DFT results

Within r²SCAN + T-matrix and Boltzmann transport, Ti replacing C in beta-SiC (charge +2, Ti relaxed off the site, like an interstitial beside a vacancy, no free-carrier scattering, 1e20 defects/cm³) (remark: this method missed its lab check on dopants that give free carriers; the defect's scattering is probably a little low; may not be converged in the phonon mesh) is found to have a lattice contribution to thermal conductivity at 300 K including boundary scattering with Lb = 20 nm of 24.3 W m-1 K-1, a lattice contribution to thermal conductivity at 300 K including boundary scattering with Lb = 100 nm of 45.6 W m-1 K-1 and a lattice contribution to thermal conductivity at 300 K including boundary scattering with Lb = 1000 nm of 76.4 W m-1 K-1. Within PBEsol (partly with r²SCAN force constants) + T-matrix and Boltzmann transport, Li replacing Ga in gallium arsenide (GaAs) (charge -2, no free-carrier scattering) (remark: the same calculation in r2SCAN missed its lab check on dopants that give free carriers; the defect's scattering is probably a little low; the change in the bonds probably reaches beyond the atoms calculated; from a small supercell, whose images affect the defect strongly) is found to have a phonon thermal conductivity at 300 K and a defect density of 1 × 10¹⁷ cm⁻³ of 35.9 W m-1 K-1, a lattice component of the thermal conductivity at 300 K with 1 × 10¹⁸ defects per cm³ of 35.4 W m-1 K-1, a 300 K lattice thermal conductivity at a defect density of 1E19 cm-3 of 31.8 W m-1 K-1, a κ_latt(300 K) at a defect concentration of 1×10²⁰ cm⁻³ of 19.6 W m-1 K-1 and a 300 K lattice thermal conductivity at a defect density of 1E21 cm-3 of 7.76 W m-1 K-1. As replacing O in zinc oxide (ZnO) (charge -1, no free-carrier scattering, 1e20 defects/cm³, averaged over directions) was studied in HSE06 (partly with r²SCAN force constants) + T-matrix and Boltzmann transport (remark: the same calculation in r2SCAN missed its lab check on dopants that give free carriers; the defect's scattering is probably a little low), where its lattice thermal conductivity κL at 300 K including only the force-constant perturbation of the defect equals 35.5 W m-1 K-1. Within r²SCAN + T-matrix and Boltzmann transport, Co replacing In in indium phosphide (InP) (charge -1, 3 unpaired electrons, no free-carrier scattering) (remark: this method missed its lab check on dopants that give free carriers; the defect's scattering is probably a little low; leaves out scattering by the defect's spin or reorientation) is found to have a phonon thermal conductivity at 300 K and a defect density of 1 × 10¹⁷ cm⁻³ of 64.1 W m-1 K-1, a lattice component of the thermal conductivity at 300 K with 1 × 10¹⁸ defects per cm³ of 63.4 W m-1 K-1, a 300 K lattice thermal conductivity at a defect density of 1E19 cm-3 of 57.8 W m-1 K-1, a κ_latt(300 K) at a defect concentration of 1×10²⁰ cm⁻³ of 36.0 W m-1 K-1 and a 300 K lattice thermal conductivity at a defect density of 1E21 cm-3 of 15.3 W m-1 K-1. Within HSE06 (partly with r²SCAN force constants) + T-matrix and Boltzmann transport, Ge on Al's site in wurtzite AlN [P63mc] (charge -1, no free-carrier scattering, 1e20 defects/cm³) (remark: the same calculation in r2SCAN missed its lab check on dopants that give free carriers; the defect's scattering is probably a little low) is found to have a κ_lat perpendicular to c at 300 K of 105 W m-1 K-1 and a c-axis lattice thermal conductivity κL at 300 K of 106 W m-1 K-1. Within HSE06 (partly with r²SCAN force constants) + T-matrix and Boltzmann transport, Si replacing In in zinc indium gallium oxide (ZnInGaO4) [R3m] (ordered model, charge +1, no free-carrier scattering, 1e20 defects/cm³, averaged over directions) (remark: the same calculation in r2SCAN missed its lab check on dopants that give free carriers; the defect's scattering is probably a little low; the real, disordered material conducts heat much less well) is found to have a lattice contribution to thermal conductivity at 300 K including boundary scattering with Lb = 20 nm of 5.26 W m-1 K-1, a lattice contribution to thermal conductivity at 300 K including boundary scattering with Lb = 100 nm of 9.25 W m-1 K-1 and a lattice contribution to thermal conductivity at 300 K including boundary scattering with Lb = 1000 nm of 15.7 W m-1 K-1. Sb replacing B in cubic BP (charge +1, 1 unpaired electron, no free-carrier scattering, 1e20 defects/cm³) was studied in PBEsol (partly with r²SCAN force constants) + T-matrix and Boltzmann transport (remark: the same calculation in r2SCAN missed its lab check on dopants that give free carriers; leaves out scattering by the defect's spin or reorientation; from a small supercell, whose images affect the defect strongly), where its lattice contribution to thermal conductivity at 300 K including boundary scattering with Lb = 20 nm equals 26.0 W m-1 K-1, its lattice contribution to thermal conductivity at 300 K including boundary scattering with Lb = 100 nm equals 56.7 W m-1 K-1 and its lattice contribution to thermal conductivity at 300 K including boundary scattering with Lb = 1000 nm equals 89.3 W m-1 K-1. Li replacing In in indium arsenide (InAs) (charge -2, no free-carrier scattering) was studied in HSE06 (partly with r²SCAN force constants) + T-matrix and Boltzmann transport (remark: the same calculation in r2SCAN missed its lab check on dopants that give free carriers; the defect's scattering is probably a little low; the change in the bonds probably reaches beyond the atoms calculated), where its phonon thermal conductivity at 300 K and a defect density of 1 × 10¹⁷ cm⁻³ equals 27.2 W m-1 K-1, its lattice component of the thermal conductivity at 300 K with 1 × 10¹⁸ defects per cm³ equals 26.8 W m-1 K-1, its 300 K lattice thermal conductivity at a defect density of 1E19 cm-3 equals 23.8 W m-1 K-1, its κ_latt(300 K) at a defect concentration of 1×10²⁰ cm⁻³ equals 13.9 W m-1 K-1 and its 300 K lattice thermal conductivity at a defect density of 1E21 cm-3 equals 5.62 W m-1 K-1. Within HSE06 (partly with r²SCAN force constants) + T-matrix and Boltzmann transport, Au replacing Sn in rutile SnO2 (charge +1, no free-carrier scattering, 1e20 defects/cm³) (remark: the same calculation in r2SCAN missed its lab check on dopants that give free carriers; the defect's scattering is probably a little low) is found to have a κ_lat perpendicular to c at 300 K of 34.9 W m-1 K-1 and a c-axis lattice thermal conductivity κL at 300 K of 52.4 W m-1 K-1. Within PBEsol (partly with r²SCAN force constants) + T-matrix and Boltzmann transport, Ge replacing Ga in alpha-Ga2O3 (charge +1, no free-carrier scattering, 1e20 defects/cm³) (remark: the same calculation in r2SCAN missed its lab check on dopants that give free carriers; the defect's scattering is probably a little low) is found to have a κ_lat perpendicular to c at 300 K of 14.8 W m-1 K-1 and a c-axis lattice thermal conductivity κL at 300 K of 15.4 W m-1 K-1. Within r²SCAN + T-matrix and Boltzmann transport, Se on C's site in C [Fd-3m] (neutral) (remark: this method missed its lab check; rough, as it's largely extrapolated to long waves) is found to have a 300 K lattice thermal conductivity at a defect density of 1E21 cm-3 of 95.3 W m-1 K-1. Interstitial H in wurtzite BeO [P63mc] (charge +1, no free-carrier scattering, averaged over directions) was studied in r²SCAN + T-matrix and Boltzmann transport (remark: this method missed its lab check on dopants that give free carriers; the defect's scattering is probably a little low; rough, as an atom is too loosely held to be harmonic), where its phonon thermal conductivity at 300 K and a defect density of 1 × 10¹⁷ cm⁻³ equals 353 W m-1 K-1, its lattice component of the thermal conductivity at 300 K with 1 × 10¹⁸ defects per cm³ equals 346 W m-1 K-1, its 300 K lattice thermal conductivity at a defect density of 1E19 cm-3 equals 302 W m-1 K-1, its κ_latt(300 K) at a defect concentration of 1×10²⁰ cm⁻³ equals 165 W m-1 K-1 and its 300 K lattice thermal conductivity at a defect density of 1E21 cm-3 equals 52.5 W m-1 K-1. W replacing Si in zinc-blende Ge0.5Si0.5 [F-43m] (ordered model, neutral, 2 unpaired electrons, 1e20 defects/cm³) was studied in r²SCAN + T-matrix and Boltzmann transport (remark: this method missed its lab check; leaves out scattering by the defect's spin or reorientation; the real, disordered material conducts heat much less well), where its lattice thermal conductivity at 300 K with defect scattering from the mass difference only equals 42.7 W m-1 K-1 and its lattice thermal conductivity κL at 300 K including only the force-constant perturbation of the defect equals 64.8 W m-1 K-1. P replacing Sb in aluminum antimonide (AlSb) (neutral) was studied in HSE06 (partly with r²SCAN force constants) + T-matrix and Boltzmann transport (remark: the same calculation in r2SCAN missed its lab check), where its phonon thermal conductivity at 300 K and a defect density of 1 × 10¹⁷ cm⁻³ equals 68.4 W m-1 K-1, its lattice component of the thermal conductivity at 300 K with 1 × 10¹⁸ defects per cm³ equals 66.7 W m-1 K-1, its 300 K lattice thermal conductivity at a defect density of 1E19 cm-3 equals 56.2 W m-1 K-1, its κ_latt(300 K) at a defect concentration of 1×10²⁰ cm⁻³ equals 33.0 W m-1 K-1 and its 300 K lattice thermal conductivity at a defect density of 1E21 cm-3 equals 13.0 W m-1 K-1. Within PBEsol (partly with r²SCAN force constants) + T-matrix and Boltzmann transport, interstitial C in diamond cubic Si [Fd-3m] (charge +1, 1 unpaired electron, no free-carrier scattering, 1e20 defects/cm³) (remark: the same calculation in r2SCAN missed its lab check on dopants that give free carriers; leaves out scattering by the defect's spin or reorientation; from a small supercell, whose images affect the defect strongly) is found to have a lattice contribution to thermal conductivity at 300 K including boundary scattering with Lb = 20 nm of 11.5 W m-1 K-1, a lattice contribution to thermal conductivity at 300 K including boundary scattering with Lb = 100 nm of 20.6 W m-1 K-1 and a lattice contribution to thermal conductivity at 300 K including boundary scattering with Lb = 1000 nm of 30.5 W m-1 K-1. Within HSE06 (partly with r²SCAN force constants) + T-matrix and Boltzmann transport, Se replacing N in gallium nitride (GaN) (charge +1, no free-carrier scattering, 1e20 defects/cm³, averaged over directions) (remark: the same calculation in r2SCAN missed its lab check on dopants that give free carriers; the defect's scattering is probably a little low) is found to have a lattice contribution to thermal conductivity at 300 K including boundary scattering with Lb = 20 nm of 16.2 W m-1 K-1, a lattice contribution to thermal conductivity at 300 K including boundary scattering with Lb = 100 nm of 35.2 W m-1 K-1 and a lattice contribution to thermal conductivity at 300 K including boundary scattering with Lb = 1000 nm of 67.3 W m-1 K-1.